Simulation summary

Crystal & Symmetry & Case & Theory & Enthalpy of formation [eV per atom] \\
\hline
Zr2MoO7 & P21/c & - & r2SCAN+rVV10 & -3.1 \\
Zn7Be7Se10S4 & Fdd2 & - & r²SCAN & -0.9 \\
ZrSi$_2$N$_4$ & R-3, no. 148 & - & r²SCAN & -1.4 \\
SrAuSnF$_7$ & P-1, no. 2 & - & r²SCAN & -2.8 \\
RuV2O6 & Pnnm & - & r2SCAN+U & -2.0 \\
dibarium ferrite (Ba$_2$Fe$_2$O$_5$) & P1, no. 1 & - & r²SCAN & -2.3 \\
LaGa2P3 & Imm2 & - & r2SCAN+rVV10 & -0.8 \\
GaTi8N4 & I4/m & - & r²SCAN & -1.4 \\
ZnAl$_2$TiS$_6$ & P2/m, no. 10 & without spin polarization & r2SCAN+rVV10 & -1.3 \\
ScRhTe$_3$ & P-31c, no. 163 & without spin polarization & r2SCAN+rVV10 & -0.9 \\
bismuth niobate (BiNbO$_4$) & Cmc2$_1$, no. 36 & - & SCAN & -2.1 \\
Ca$_3$NbO$_5$ & P-1, no. 2 & - & r²SCAN & -3.0 \\
SiSO$_4$ & P1, no. 1 & - & r2SCAN+rVV10 & -2.0 \\
NiCr$_3$O$_6$ & Ia-3, no. 206 & - & r2SCAN+U & -2.0 \\
SrLa$_2$CuO$_5$ & C2/m, no. 12 & - & r²SCAN & -2.9 \\
PdGeO$_4$ & I4$_1$md, no. 109 & - & r²SCAN & -1.1 \\
CaCu$_2$(BO$_3$)$_2$ & I-42m, no. 121 & - & r2SCAN+U & -2.2 \\
Ni$_3$InP$_5$ & Pmn2$_1$, no. 31 & - & r2SCAN+rVV10 & -0.4 \\
Ti$_4$VO$_5$ & C2/m, no. 12 & - & r²SCAN & -2.7 \\
Fe$_4$Ir$_3$Ga & P-6m2, no. 187 & - & r²SCAN & -0.1 \\
ZnNi$_2$O$_4$ & I4$_1$/a, no. 88 & - & r2SCAN+U & -1.2 \\
ZrAsTe & Immm, no. 71 & - & r2SCAN+rVV10 & -1.0 \\
TiV$_3$B$_8$ & P6/mmm, no. 191 & - & r²SCAN & -0.9 \\
Sr$_3$AlWN$_5$ & P2$_1$/c, no. 14 & - & r²SCAN & -1.1 \\